Calculated properties

When the Al-Y pair (Al_Hf–Y_Hf) in ferroelectric orthorhombic hafnia (charge -1, spin 1/2, about C1 symmetry, nucleus: Hf with 7 O at 2.06 to 2.22 Å, 3.58 Å from the atom with the most spin) is calculated with DD-PBE0 on HSE06 geometries (remark: this charge is never the stable one; the electron may be partly the host's own; the isotropic part lacks core polarization), the A_iso(¹⁷⁷Hf) is -8.76 MHz and the dipolar ¹⁷⁷Hf hyperfine coupling constant T (A∥ = a_iso + 2T) is 0.26 MHz.